Simulation summary

GGA-PBEsol gives Hf2ZrSnO8 in P-4m2 a formation energy of -3.11 eV atom⁻¹. LDA predicts that ZrTaNb2N4 in P3m1 has a formation energy of -1.69 eV atom⁻¹. GGA-PBE gives NbSiC2 in P63mc a formation energy of 0.03 eV atom⁻¹. r²SCAN gives Cd2HgSSe2 in I-4m2 a formation energy of -0.60 eV atom⁻¹. PET-OMat-S (machine-learned potential) gives PtNiCu3 in P3m1 a formation energy of 0.15 eV atom⁻¹. GGA-PBE predicts that Hf3GeO8 in Cmmm (remark: doubtful: it includes the strain energy of another functional's geometry) has a formation energy of -3.02 eV atom⁻¹. PBE+D3(BJ) gives Li2CdPb in F-43m a formation energy of -0.26 eV atom⁻¹. GGA-PBEsol gives Nb3WNi4Si4 in Pm a formation energy of -0.71 eV atom⁻¹. r²SCAN gives NbSSe in P-3m1 (P-3m1 order with 15% unlike pairs) (remark: doubtful: it includes the strain energy of another functional's geometry) a formation energy of -1.06 eV atom⁻¹. r²SCAN gives Ga7InAs8 in Pm a formation energy of -0.43 eV atom⁻¹. PET-OMat-S (machine-learned potential) predicts that AgCu2Al2 in R3m has a formation energy of -0.06 eV atom⁻¹. SCAN gives InGa2PAs2 in I-4m2 (remark: doubtful: it includes the strain energy of another functional's geometry) a formation energy of -0.35 eV atom⁻¹. rev-vdW-DF2 predicts that Ge2InSbTe5 in P3m1 has a formation energy of -0.13 eV atom⁻¹. PW91 gives ordered Ba0.5Sr0.5Hf0.5Zr0.5O3 in P42/mmc (remark: doubtful: it includes the strain energy of another functional's geometry) a formation energy of -3.35 eV atom⁻¹. SevenNet-0 (machine-learned potential) gives AgNdO2 in I41/amd a formation energy of -2.08 eV atom⁻¹. GGA-PBE gives NaCa2LaTi4O12 in P-42m a formation energy of -3.07 eV atom⁻¹. LAK predicts that Cr5VC4 in P-3m1 (remark: doubtful: it includes the strain energy of another functional's geometry) has a formation energy of 0.30 eV atom⁻¹. MACE-MPA-0 (machine-learned potential) gives Hg3S2Se in Cc a formation energy of -0.16 eV atom⁻¹. GGA-PBEsol gives Ga2AlAs3 in P3m1 a formation energy of -0.35 eV atom⁻¹. GGA-PBE gives SnSi4C5 in P3m1 a formation energy of 0.05 eV atom⁻¹. GGA-PBE predicts that CaBe2Ge2 in P4/nmm has a formation energy of -0.27 eV atom⁻¹. SCAN gives AuAg2Sn in Pmm2 (remark: doubtful: it includes the strain energy of another functional's geometry) a formation energy of 0.08 eV atom⁻¹. GGA-PBE gives ZnInGaO4 in R3m a formation energy of -1.62 eV atom⁻¹. GGA-PBEsol predicts that ordered YSc0.5Al0.5N2 in R3m has a formation energy of -1.62 eV atom⁻¹. r²SCAN gives SrTi2Si2 in P-3m1 (remark: doubtful: it includes the strain energy of another functional's geometry) a formation energy of -0.31 eV atom⁻¹. MACE-MPA-0+D3(BJ) (machine-learned potential) predicts that Mg2LaTaO6 in C2/m has a formation energy of -3.06 eV atom⁻¹. In experiments on GeSe (Pnma), the formation enthalpy is -50.3 kJ/mol, or -0.261 eV/atom (298.15 K, fluorine combustion calorimetry). LDA gives α-GeSe (remark: doubtful: it includes the strain energy of another functional's geometry) a formation energy of -0.20 eV atom⁻¹. MACE-MPA-0 (machine-learned potential) predicts that CoCu in C2/m has a formation energy of 0.14 eV atom⁻¹. In experiments on PbI2 (trigonal, P-3m1), the formation enthalpy is -178 kJ/mol. rVV10 gives 12R-PbI2 a formation energy of -0.99 eV atom⁻¹. GGA-PBE gives ordered WGe0.5Si0.5O4 in P3m1 (remark: doubtful: it includes the strain energy of another functional's geometry) a formation energy of -1.67 eV atom⁻¹. optB88-vdW predicts that In5AlAs4P2 in Pmm2 has a formation energy of -0.29 eV atom⁻¹. MACE-MPA-0 (machine-learned potential) gives SrAg5 in P6/mmm a formation energy of -0.20 eV atom⁻¹.